Formula  Space group  Case  Method  Remark  Result  expt.
rhombohedral GaAlSe3  R3c  -  SevenNet-0 (machine-learned potential)  -  lowest zone-center optical phonon frequency (negative if imaginary) 27.87 cm^-1  -
Sc2Ni2In  -  film with its surfaces parallel to the (100) planes, film thickness ~7 Å, plane indexed on the ordered lattice  r2SCAN  -  E_vac − EF 3.38 eV  -
L12 TiCo3  Pm-3m  (311) slab, 5.3 Å thick film  r2SCAN  doubtful  mean nearest-neighbor separation 2.389 Å; separation of the film's two opposite outermost atomic planes 4.302 Å; minimum nearest-neighbour distance 2.308 Å  -
monoclinic magnesium metavanadate  C2/m  Ne(i)⁰ center, 54-atom host supercell, chemical potentials taken from the elemental phases  PBEsol  -  formation energy 0.23 eV  -
rutile MgF2  P42/mnm  (001) surface, 13.8 Å film  TM  -  valence band maximum below the vacuum level 7.82 eV  -
tetragonal LaNiGeN  P4/nmm  -  PBEsol+DMFT  -  largest lasting magnetic moment of any d shell in the paramagnetic regime 0.086 μB; max. d-shell μ_inst 0.989 μB  -
trigonal Mn2Co3Ge  P-3m1  (10-10) slab, 10.4 Å thick film  r2SCAN  doubtful: it includes the strain energy of another functional's geometry  surface energy per unit area 2.52 J/m^2  -
rock salt hafnium(III) nitride  -  -  r2SCAN  -  density of states within about 0.4 eV of the Fermi energy 0.301 states/eV per atom  -
NbMo8  I4/mmm  -  PBEsol  -  elastic stiffness constant C33 482.8 GPa; elastic stiffness constant C44 102.4 GPa; Poisson's ratio (Voigt–Reuss–Hill average) 0.301; longitudinal sound velocity vl (polycrystalline) 6.518 km s⁻¹; transverse wave speed cT in a polycrystalline solid 3.476 km s⁻¹; ΘD (elastic) 463.2 K  -
monoclinic LaBi3In4O12  Pm  -  MACE-MPA-0 (machine-learned potential)  -  frequency of the highest optical mode at Γ in the computed cell 534.9 cm^-1; energy of mixing ΔE_mix (reference states: BiInO3 and LaInO3, both in space group Pnma) 1.435 meV per atom  -
tetragonal Ba2TaS2Se2  I4/mmm  (100) slab, 4.8 Å thick film  r2SCAN  -  E_vac − EF 2.79 eV  -
R-diniobium pentoxide  -  (010) slab, 9.6 Å thick film  r2SCAN  -  calculated band gap 2.50 eV  Nb2O5 (phase not stated): band gap 3.4 eV (n-type)